scalar-relativistic r2SCAN run on pair of neutral B and F atoms in vacuum, lowest electronic state found, positive when F carries the partial positive charge finished: dipole moment (0.6 Å apart) = 3.04 D, dipole moment (0.7 Å apart) = 2.93 D, dipole moment (0.8 Å apart) = 2.74 D, dipole moment (0.9 Å apart) = 2.49 D, dipole moment (1 Å apart) = 2.18 D, dipole moment (1.1 Å apart) = 1.81 D